DFT (PBEsol) run on strontium hafnium telluride (SrHfTe6), 2D sheet, in-plane εxx = εyy = +4% finished: average distance from each atom to its closest neighbor = 3.092 Å, height difference Δz between the highest and lowest atoms = 8.886 Å, minimum first-shell distance around Te = 2.893 Å
DFT (PBE) run on zinc germanide (Zn5Ge) [R32, #155], (0001) biaxial strain, ε∥ = +2.25%, ε⊥ = 0 finished: average distance from each atom to its closest neighbor = 2.675 Å, minimum first-shell distance around Ge = 2.721 Å, maximum distance from Ge to its first-shell neighbors = 2.721 Å
DFT (PBE) run on cobalt nickel silicide (CoNi3Si8) [Pm-3m, #221], shear strain of +4.5% between the [001] and [110] directions finished: average distance from each atom to its closest neighbor = 2.316 Å, minimum first-shell distance around Co = 2.299 Å, maximum distance from Co to its first-shell neighbors = 2.349 Å
DFT (PBEsol) run on indium gallium aluminum phosphide (InGa3Al2P6) [P-4m2, #115], (110) biaxial strain, ε∥ = -3%, ε⊥ = 0 finished: average distance from each atom to its closest neighbor = 2.331 Å, minimum first-shell distance around Al = 2.324 Å, maximum distance from Al to its first-shell neighbors = 2.324 Å
DFT (PBEsol) run on Cd-Nb compound Cd2Nb [Fddd, #70], cell parameters taken from Mg2Nb finished: average distance from each atom to its closest neighbor = 2.789 Å, average Cd-site bond length (13 nearest neighbors) = 3.201 Å
DFT (PBE) run on hafnium chromium nitride (HfCrN) [Cmmm, #65], shear strain of +2.25% between the [100] and [001] directions finished: average distance from each atom to its closest neighbor = 2.040 Å, minimum first-shell distance around Hf = 2.220 Å, maximum distance from Hf to its first-shell neighbors = 2.224 Å
DFT (PBE) run on gallium aluminum antimonide (Ga6AlSb7) [R3m, #160], +2.4% [0001] uniaxial strain, lateral dimensions fixed finished: average distance from each atom to its closest neighbor = 2.706 Å, minimum first-shell distance around Sb = 2.706 Å, maximum distance from Sb to its first-shell neighbors = 2.743 Å
DFT (PBEsol) run on Cs4 F1 P1 [Pmn2_1, #31], (001) biaxial strain, ε∥ = +4.5%, ε⊥ = 0 finished: average distance from each atom to its closest neighbor = 3.096 Å, minimum first-shell distance around P = 3.474 Å, maximum distance from P to its first-shell neighbors = 3.783 Å
DFT (PBEsol) run on Pt3TeO6 [R3], on the lattice of Ni3TeO6 finished: average distance from each atom to its closest neighbor = 2.001 Å, average Pt-site bond length (6 nearest neighbors) = 2.109 Å
DFT (PBEsol) run on ordered Hg0.5Cd0.5Se0.5Te0.5 [P3m1, #156], cell parameters taken from HgZnSeTe finished: average distance from each atom to its closest neighbor = 2.607 Å, average Cd-site bond length (4 nearest neighbors) = 2.613 Å
DFT (PBEsol) run on copper cobalt manganese germanide (CuCo2MnGe2) [P-3m1, #164], shear strain of +2.25% between the [1-100] and [0001] directions finished: average distance from each atom to its closest neighbor = 2.404 Å, minimum first-shell distance around Co = 2.324 Å, maximum distance from Co to its first-shell neighbors = 2.692 Å
DFT (PBEsol) run on Cu3PS2Se2 [C2], +2.25% shear strain between [100] and [010] finished: average distance from each atom to its closest neighbor = 2.205 Å, minimum first-shell distance around Se = 2.274 Å, maximum distance from Se to its first-shell neighbors = 2.423 Å
DFT (r2SCAN) run on strontium indium tantalum oxide (Sr2InTaO6) [P4/mmm, #123], cell parameters taken from Sr2InVO6 finished: average distance from each atom to its closest neighbor = 2.108 Å, average Ta-site bond length (6 nearest neighbors) = 1.969 Å
DFT (PBEsol) run on Co1 P1 S4, 2D sheet finished: average distance from each atom to its closest neighbor = 2.094 Å, height difference Δz between the highest and lowest atoms = 3.260 Å, cell parameter a = 6.876 Å, lattice constant b = 10.72 Å, average Co-site bond length (6 nearest neighbors) = 2.264 Å
DFT (PBEsol) run on Mn-Co-Pt compound MnCoPt6 [P4/mmm, #123], shear strain of +4.5% between the [001] and [100] directions finished: average distance from each atom to its closest neighbor = 2.658 Å, minimum first-shell distance around Pt = 2.651 Å, maximum distance from Pt to its first-shell neighbors = 2.810 Å
DFT (r2SCAN) run on YSc4N5 [Immm], +1.5% shear strain between [100] and [010] finished: average distance from each atom to its closest neighbor = 2.256 Å, minimum first-shell distance around N = 2.237 Å, maximum distance from N to its first-shell neighbors = 2.374 Å